Simulation summary

| formula | space group | functional | film's extinction coefficient k at 193 nm | film's refractive index n at 193 nm |
|---|---|---|---|---|
| SiSeS | I212121 | r2SCAN with the gap of HSE06, with independent particles | 2.00 | 2.76 |